Relaxed structures from a DFT study of Be on Si's site at the 30° Shockley partial in Si (Fd-3m)

They can include metastable forms and reference structures, such as a clean host or a free molecule. Learned potentials proposed many of the starting structures, and made any amorphous part.

The defect in the dipole's cell (BeSi575, charge +2), relaxed in r2SCAN:
576
Lattice="20.5541 -18.8822 0.9265 19.5229 18.8822 -0.7957 0 0 15.3992" pbc="T T T"
Si 11.989 9.038 -0.326
Si 27.569 9.815 -0.263
Si 16.495 5.895 -0.157
Si 25.385 6.663 -0.172
Si 25.362 9.015 -0.187
Si 14.226 9.825 -0.213
Si 14.247 12.199 -0.199
Si 16.548 3.537 -0.088
Si 23.23 3.526 -0.069
Si 23.173 5.881 -0.127
Si 18.722 6.67 -0.128
Si 18.702 9.028 -0.147
Si 20.926 9.805 -0.142
Si 20.935 12.164 -0.115
Si 23.155 12.947 -0.141
Si 16.492 12.965 -0.13
Si 16.547 15.328 -0.057
Si 23.193 15.305 -0.071
Si 21.019 2.742 -0.048
Si 18.794 16.107 -0.03
Si 12.378 -0.409 0.138
Si 18.914 -0.395 0.081
Si 14.549 0.393 0.066
Si 21.122 0.386 0.063
Si 12.42 -2.777 0.264
Si 25.76 -2.752 0.252
Si 28.079 -6.665 0.396
Si 10.286 -6.037 0.435
Si 10.282 -3.727 0.434
Si 30.313 -3.452 0.422
Si 30.308 -5.84 0.492
Si 8.048 -6.732 0.552
Si 5.876 -2.773 0.663
Si 32.524 -2.587 0.716
Si 5.954 -0.391 0.84
Si 3.787 0.411 0.936
Si 39.549 -0.409 1.067
Si 37.357 0.399 1.113
Si 4.067 2.765 1.164
Si 6.334 3.531 1.239
Be 32.837 -0.405 1.293
Si 6.38 5.898 1.319
Si 33.129 3.597 1.443
Si 33.139 5.937 1.494
Si 8.628 6.653 1.516
Si 28.708 6.701 1.617
Si 28.69 9.043 1.634
Si 10.874 9.853 1.571
Si 9.187 -0.624 1.711
Si 10.95 2.698 1.676
Si 30.953 2.776 1.68
Si 13.134 5.886 1.674
Si 26.509 5.886 1.741
Si 15.35 9.043 1.724
Si 24.252 9.795 1.746
Si 13.173 3.522 1.758
Si 26.558 3.53 1.796
Si 19.84 5.883 1.805
Si 15.363 6.678 1.751
Si 22.059 6.661 1.798
Si 22.035 9.016 1.781
Si 17.584 9.816 1.772
Si 24.252 12.146 1.768
Si 17.599 12.178 1.797
Si 19.83 12.955 1.816
Si 24.488 0.384 1.944
Si 17.677 2.748 1.859
Si 24.355 2.74 1.855
Si 19.897 3.527 1.866
Si 19.882 15.313 1.891
Si 22.108 16.106 1.873
Si 15.595 -0.397 2.04
Si 22.278 -0.4 1.978
Si 28.894 -0.382 1.972
Si 11.245 0.371 2.035
Si 17.801 0.394 2.002
Si 17.972 -16.116 2.1
Si 20.194 -15.319 2.079
Si 20.176 -3.534 2.112
Si 15.723 -2.752 2.127
Si 22.395 -2.755 2.117
Si 20.244 -12.961 2.157
Si 15.825 -12.161 2.21
Si 22.472 -12.179 2.17
Si 15.822 -9.811 2.235
Si 22.488 -9.818 2.2
Si 18.038 -9.027 2.196
Si 24.719 -9.042 2.244
Si 18.014 -6.672 2.181
Si 24.707 -6.678 2.221
Si 13.569 -5.907 2.243
Si 20.232 -5.891 2.17
Si 13.524 -3.553 2.191
Si 26.9 -3.532 2.217
Si 26.938 -5.895 2.297
Si 9.169 -2.884 2.325
Si 29.122 -2.717 2.291
Si 29.201 -9.845 2.397
Si 11.388 -9.072 2.352
Si 11.374 -6.732 2.37
Si 31.442 -6.643 2.447
Si 31.007 0.504 2.391
Si 6.941 -5.96 2.494
Si 6.961 -3.62 2.54
Si 33.674 -5.84 2.616
Si 33.704 -3.441 2.661
Si 7.257 0.368 2.69
Si 35.983 -2.741 2.786
Si 2.716 -0.407 2.853
Si 0.525 0.401 2.906
Si 36.194 -0.383 2.993
Si 34.009 0.476 3.096
Si 7.48 2.709 3.149
Si 34.207 2.803 3.354
Si 32.032 6.709 3.435
Si 9.749 3.438 3.533
Si 29.815 3.674 3.548
Si 9.754 5.831 3.473
Si 29.799 5.993 3.545
Si 11.989 9.041 3.522
Si 11.987 6.658 3.572
Si 14.22 9.843 3.627
Si 27.583 9.802 3.584
Si 14.233 12.225 3.636
Si 14.316 2.74 3.724
Si 27.664 2.753 3.722
Si 16.49 5.891 3.692
Si 23.183 5.88 3.72
Si 18.718 6.668 3.721
Si 25.396 6.666 3.672
Si 18.701 9.028 3.699
Si 25.368 9.018 3.661
Si 20.927 9.807 3.707
Si 20.941 12.166 3.731
Si 23.164 12.948 3.706
Si 16.481 12.973 3.716
Si 21.027 2.743 3.8
Si 16.541 3.531 3.763
Si 23.238 3.523 3.777
Si 16.53 15.335 3.789
Si 23.215 15.309 3.772
Si 18.773 16.112 3.821
Si 18.955 -0.393 3.918
Si 25.537 -0.405 3.914
Si 14.438 0.39 3.946
Si 21.163 0.388 3.899
Si 27.718 0.387 3.853
Si 21.279 -16.114 3.999
Si 16.894 -15.3 4.045
Si 23.519 -15.321 4.02
Si 19.054 -2.749 4.026
Si 12.225 -0.427 4.044
Si 23.579 -12.96 4.099
Si 16.924 -12.949 4.12
Si 19.142 -12.167 4.089
Si 19.148 -9.81 4.119
Si 21.371 -9.032 4.121
Si 21.35 -6.674 4.105
Si 16.901 -5.892 4.106
Si 23.576 -5.899 4.131
Si 16.845 -3.538 4.052
Si 23.523 -3.541 4.065
Si 12.413 -2.773 4.121
Si 25.745 -2.753 4.105
Si 25.82 -12.186 4.161
Si 25.845 -9.817 4.182
Si 14.713 -9.032 4.169
Si 14.69 -6.682 4.157
Si 28.093 -6.657 4.247
Si 12.508 -9.84 4.25
Si 28.085 -9.037 4.297
Si 10.244 -5.919 4.291
Si 30.329 -5.832 4.342
Si 10.224 -3.557 4.296
Si 30.343 -3.443 4.276
Si 8.045 -6.731 4.403
Si 5.918 -2.794 4.504
Si 32.625 -2.7 4.628
Si 6.133 -0.43 4.628
Si 3.924 0.392 4.737
Si 30.927 0.608 4.817
Si 39.46 -0.401 4.931
Si 32.997 -0.38 5.046
Si 37.252 0.41 4.992
Si 4.087 2.756 5.003
Si 6.348 3.521 5.073
Si 6.388 5.891 5.16
Si 33.128 3.63 5.288
Si 33.139 5.961 5.348
Si 30.931 2.868 5.413
Si 8.632 6.65 5.361
Si 10.873 9.849 5.422
Si 10.923 2.684 5.542
Si 13.124 5.876 5.526
Si 28.706 6.702 5.508
Si 28.691 9.044 5.503
Si 13.158 3.507 5.612
Si 26.551 3.537 5.645
Si 26.504 5.891 5.596
Si 15.356 6.675 5.596
Si 22.061 6.661 5.643
Si 15.346 9.042 5.564
Si 22.035 9.016 5.628
Si 17.582 9.813 5.617
Si 24.252 9.792 5.594
Si 24.248 12.143 5.622
Si 17.6 12.175 5.637
Si 28.971 -0.367 5.73
Si 17.682 2.75 5.705
Si 24.349 2.741 5.712
Si 19.9 3.528 5.712
Si 19.842 5.884 5.651
Si 19.832 12.955 5.659
Si 19.888 15.314 5.728
Si 22.116 16.107 5.71
Si 15.63 -0.397 5.845
Si 17.827 0.396 5.823
Si 24.453 0.386 5.835
Si 20.18 -15.319 5.934
Si 22.251 -0.401 5.855
Si 17.95 -16.113 5.964
Si 20.237 -12.96 6.009
Si 22.466 -12.175 6.023
Si 18.039 -9.024 6.049
Si 18.012 -6.67 6.036
Si 20.23 -5.89 6.023
Si 13.53 -3.556 6.039
Si 20.172 -3.534 5.965
Si 15.728 -2.752 5.968
Si 22.39 -2.756 5.971
Si 11.091 0.352 5.983
Si 15.828 -12.152 6.06
Si 15.823 -9.804 6.087
Si 22.488 -9.813 6.05
Si 24.721 -9.036 6.096
Si 24.714 -6.671 6.07
Si 13.574 -5.91 6.086
Si 26.948 -5.883 6.144
Si 26.916 -3.515 6.062
Si 29.153 -2.699 6.134
Si 29.202 -9.849 6.246
Si 11.389 -9.073 6.179
Si 11.377 -6.735 6.173
Si 31.443 -6.651 6.306
Si 6.935 -5.964 6.348
Si 9.144 -2.876 6.301
Si 6.944 -3.625 6.42
Si 33.685 -5.883 6.499
Si 33.722 -3.515 6.574
Si 2.766 -0.404 6.641
Si 7.093 0.396 6.641
Si 35.988 -2.759 6.659
Si 0.566 0.4 6.705
Si 36.159 -0.399 6.927
Si 9.144 -0.622 6.952
Si 7.451 2.725 7.018
Si 33.959 0.422 7.065
Si 34.162 2.781 7.191
Si 9.746 5.834 7.327
Si 32.029 6.719 7.293
Si 9.733 3.445 7.389
Si 29.853 3.547 7.41
Si 29.83 5.905 7.404
Si 11.983 6.654 7.423
Si 11.99 9.034 7.372
Si 27.571 9.813 7.433
Si 16.495 5.898 7.538
Si 25.387 6.664 7.525
Si 18.701 9.029 7.548
Si 25.363 9.015 7.512
Si 14.228 9.817 7.483
Si 14.253 12.184 7.496
Si 14.329 2.741 7.57
Si 27.662 2.761 7.57
Si 16.548 3.539 7.609
Si 23.23 3.526 7.629
Si 23.174 5.881 7.572
Si 18.722 6.671 7.569
Si 20.926 9.806 7.555
Si 20.934 12.165 7.58
Si 23.154 12.946 7.556
Si 16.496 12.955 7.567
Si 16.556 15.314 7.64
Si 23.191 15.305 7.625
Si 25.632 -0.398 7.742
Si 27.843 0.414 7.661
Si 21.019 2.743 7.651
Si 18.798 16.105 7.668
Si 21.287 -16.116 7.841
Si 12.378 -0.409 7.838
Si 18.914 -0.394 7.779
Si 14.55 0.394 7.766
Si 21.122 0.387 7.761
Si 16.861 -15.314 7.907
Si 23.527 -15.326 7.858
Si 23.583 -12.964 7.942
Si 19.133 -12.174 7.942
Si 16.836 -3.535 7.904
Si 23.53 -3.535 7.912
Si 19.046 -2.749 7.878
Si 16.911 -12.957 7.974
Si 25.825 -12.194 8.005
Si 19.146 -9.815 7.969
Si 25.846 -9.823 8.03
Si 14.707 -9.033 8.022
Si 21.37 -9.033 7.972
Si 14.68 -6.683 8.011
Si 21.354 -6.673 7.954
Si 16.891 -5.89 7.959
Si 23.581 -5.895 7.98
Si 12.42 -2.778 7.964
Si 25.758 -2.75 7.951
Si 12.492 -9.819 8.106
Si 28.084 -9.041 8.145
Si 28.087 -6.66 8.098
Si 10.288 -6.039 8.136
Si 10.282 -3.729 8.134
Si 30.326 -3.446 8.139
Si 30.322 -5.836 8.196
Si 8.048 -6.734 8.251
Si 5.875 -2.775 8.36
Si 32.597 -2.715 8.508
Si 5.952 -0.392 8.534
Si 3.784 0.41 8.627
Si 39.556 -0.41 8.76
Si 37.368 0.397 8.812
Si 4.065 2.764 8.861
Si 6.332 3.53 8.937
Si 32.829 -0.384 8.997
Si 6.378 5.896 9.018
Si 33.121 3.6 9.158
Si 33.137 5.939 9.197
Si 8.627 6.649 9.215
Si 28.703 6.712 9.324
Si 28.688 9.051 9.339
Si 10.874 9.843 9.271
Si 9.185 -0.624 9.409
Si 10.95 2.697 9.376
Si 30.913 2.861 9.375
Si 13.134 5.885 9.373
Si 26.506 5.892 9.444
Si 15.352 9.037 9.423
Si 24.253 9.795 9.445
Si 13.172 3.521 9.458
Si 26.552 3.538 9.499
Si 19.84 5.885 9.504
Si 15.364 6.674 9.45
Si 22.06 6.661 9.497
Si 22.035 9.017 9.479
Si 17.586 9.811 9.471
Si 24.251 12.146 9.467
Si 17.603 12.17 9.496
Si 19.832 12.951 9.515
Si 24.478 0.387 9.648
Si 24.351 2.743 9.557
Si 17.677 2.75 9.558
Si 19.898 3.528 9.566
Si 19.886 15.309 9.59
Si 22.111 16.104 9.571
Si 15.596 -0.396 9.739
Si 22.271 -0.4 9.68
Si 28.837 -0.381 9.661
Si 11.243 0.37 9.734
Si 17.803 0.396 9.702
Si 17.967 -16.118 9.802
Si 20.19 -15.321 9.779
Si 20.174 -3.534 9.811
Si 15.723 -2.751 9.827
Si 22.393 -2.755 9.816
Si 20.242 -12.962 9.857
Si 15.823 -12.16 9.915
Si 22.471 -12.18 9.87
Si 15.822 -9.811 9.936
Si 22.488 -9.818 9.899
Si 18.037 -9.027 9.897
Si 24.72 -9.041 9.944
Si 18.013 -6.673 9.881
Si 24.708 -6.677 9.92
Si 13.569 -5.906 9.945
Si 20.231 -5.891 9.87
Si 13.524 -3.552 9.892
Si 26.901 -3.528 9.915
Si 26.939 -5.892 9.997
Si 9.168 -2.884 10.024
Si 29.125 -2.709 9.998
Si 30.904 0.601 9.988
Si 29.2 -9.85 10.097
Si 11.389 -9.072 10.06
Si 11.374 -6.732 10.075
Si 31.448 -6.658 10.152
Si 6.941 -5.963 10.193
Si 6.96 -3.621 10.239
Si 33.697 -5.904 10.34
Si 33.744 -3.54 10.414
Si 7.253 0.367 10.387
Si 36.013 -2.778 10.499
Si 2.725 -0.408 10.548
Si 0.537 0.397 10.601
Si 36.298 -0.426 10.726
Si 7.478 2.707 10.847
Si 34.132 0.364 10.855
Si 34.206 2.744 11.03
Si 32.037 6.695 11.147
Si 9.748 3.435 11.232
Si 9.752 5.828 11.173
Si 11.99 9.034 11.224
Si 29.803 3.7 11.267
Si 29.794 6.01 11.259
Si 11.986 6.653 11.272
Si 14.226 9.819 11.338
Si 27.582 9.802 11.29
Si 14.316 2.741 11.424
Si 27.658 2.762 11.426
Si 16.49 5.891 11.393
Si 23.182 5.881 11.422
Si 18.718 6.668 11.421
Si 25.395 6.668 11.376
Si 18.701 9.027 11.401
Si 25.367 9.021 11.363
Si 20.927 9.806 11.406
Si 14.246 12.189 11.356
Si 20.941 12.166 11.432
Si 23.164 12.948 11.406
Si 16.491 12.952 11.423
Si 21.027 2.744 11.501
Si 16.541 3.531 11.464
Si 23.239 3.524 11.481
Si 16.544 15.31 11.504
Si 23.216 15.309 11.473
Si 18.785 16.103 11.526
Si 18.955 -0.392 11.62
Si 25.53 -0.401 11.619
Si 14.438 0.39 11.647
Si 21.163 0.388 11.603
Si 27.706 0.395 11.558
Si 21.279 -16.117 11.698
Si 23.519 -15.323 11.718
Si 19.054 -2.748 11.726
Si 12.225 -0.426 11.744
Si 16.885 -15.322 11.751
Si 16.919 -12.964 11.82
Si 23.579 -12.962 11.798
Si 19.138 -12.176 11.79
Si 19.145 -9.817 11.818
Si 21.369 -9.036 11.82
Si 21.348 -6.676 11.804
Si 16.901 -5.893 11.807
Si 23.574 -5.9 11.83
Si 16.845 -3.538 11.752
Si 23.52 -3.542 11.762
Si 12.412 -2.773 11.821
Si 25.74 -2.751 11.802
Si 25.82 -12.188 11.86
Si 25.844 -9.819 11.882
Si 14.714 -9.034 11.871
Si 14.69 -6.683 11.858
Si 28.09 -6.66 11.946
Si 12.512 -9.849 11.958
Si 28.083 -9.04 11.995
Si 10.243 -5.918 11.993
Si 30.327 -5.841 12.039
Si 10.222 -3.556 11.997
Si 30.342 -3.453 11.979
Si 8.044 -6.731 12.106
Si 5.918 -2.794 12.204
Si 32.628 -2.732 12.328
Si 6.134 -0.43 12.328
Si 3.925 0.39 12.439
Si 30.963 0.583 12.449
Si 39.509 -0.412 12.642
Si 37.322 0.394 12.701
Si 4.087 2.755 12.702
Si 33.025 -0.421 12.78
Si 6.348 3.52 12.772
Si 6.387 5.89 12.859
Si 33.15 3.564 12.992
Si 30.941 2.838 13.099
Si 33.151 5.914 13.05
Si 8.632 6.648 13.06
Si 10.872 9.845 13.122
Si 10.922 2.684 13.241
Si 13.124 5.875 13.228
Si 28.707 6.7 13.225
Si 28.691 9.042 13.212
Si 13.157 3.506 13.313
Si 26.504 5.891 13.301
Si 15.357 6.669 13.303
Si 22.06 6.661 13.344
Si 15.349 9.034 13.274
Si 22.034 9.016 13.329
Si 17.584 9.809 13.323
Si 24.251 9.793 13.296
Si 24.247 12.144 13.323
Si 17.604 12.17 13.347
Si 28.998 -0.368 13.408
Si 17.682 2.75 13.406
Si 24.352 2.741 13.416
Si 19.9 3.528 13.413
Si 26.554 3.537 13.353
Si 19.842 5.885 13.352
Si 19.835 12.951 13.363
Si 19.893 15.31 13.435
Si 22.12 16.106 13.413
Si 15.629 -0.397 13.545
Si 17.826 0.396 13.524
Si 24.459 0.385 13.545
Si 20.184 -15.32 13.635
Si 22.255 -0.401 13.56
Si 17.96 -16.121 13.662
Si 20.239 -12.962 13.709
Si 22.467 -12.176 13.722
Si 22.487 -9.815 13.749
Si 18.038 -9.03 13.748
Si 18.011 -6.674 13.735
Si 20.229 -5.892 13.723
Si 13.53 -3.556 13.739
Si 20.173 -3.535 13.664
Si 15.728 -2.752 13.668
Si 22.391 -2.756 13.671
Si 11.09 0.352 13.684
Si 15.829 -12.166 13.76
Si 15.823 -9.814 13.787
Si 24.72 -9.037 13.795
Si 24.712 -6.672 13.769
Si 13.573 -5.91 13.786
Si 26.944 -5.884 13.841
Si 26.908 -3.516 13.755
Si 29.141 -2.705 13.826
Si 29.2 -9.851 13.945
Si 11.389 -9.076 13.88
Si 11.377 -6.736 13.874
Si 31.439 -6.653 14.006
Si 6.934 -5.963 14.05
Si 9.143 -2.873 14.001
Si 6.943 -3.623 14.121
Si 33.682 -5.89 14.197
Si 33.707 -3.518 14.291
Si 7.092 0.396 14.342
Si 35.983 -2.766 14.352
Si 2.778 -0.406 14.351
Si 0.582 0.397 14.419
Si 36.185 -0.402 14.601
Si 9.143 -0.62 14.654
Si 7.451 2.726 14.719
Si 33.973 0.304 14.862
Si 34.174 2.704 14.909
Si 9.746 5.836 15.027
Si 32.035 6.701 14.983
Si 9.733 3.447 15.089
Si 29.88 3.499 15.118
Si 29.843 5.871 15.108
Si 11.983 6.657 15.124
Si 14.329 2.741 15.271
Si 27.675 2.75 15.27
Si 25.66 -0.399 15.444
Si 27.886 0.406 15.363
Si 21.292 -16.117 15.542
Si 16.855 -15.334 15.604
Si 23.53 -15.326 15.559
Si 23.584 -12.964 15.642
Si 19.132 -12.18 15.642
Si 16.837 -3.536 15.603
Si 23.532 -3.535 15.611
Si 19.046 -2.75 15.578
Si 16.911 -12.972 15.673
Si 25.825 -12.196 15.705
Si 19.145 -9.82 15.669
Si 25.844 -9.825 15.729
Si 14.707 -9.038 15.719
Si 21.37 -9.035 15.671
Si 14.68 -6.686 15.71
Si 21.354 -6.674 15.653
Si 16.891 -5.892 15.658
Si 23.581 -5.896 15.679
Si 12.495 -9.831 15.801
Si 28.08 -9.044 15.844
